Within LAK, CdSnN2 (space group I-42d) (on the lattice of CdGeN2) is found to have a theoretical minimum direct band gap of 0.570 eV. Within DD-r²SCANH, scheelite-type BaWO4 (space group No. 88) (+3% biaxial strain in the (001) plane, other dimensions held) is found to have a theoretical minimum direct band gap of 8.018 eV.